compound, space group, system, functional, computed smallest direct gap [eV]
C8H8BrNSe2, P21, -, HSE06+D3(BJ), 2.339
NaLa2TlS4, P2/m, -, PBE0, 3.445
Ag3InAl2Se6, I-4, at 4 GPa, r²SCAN, 1.399
Tl2TeCl4I2, I4/m, -, sX-LDA, 2.504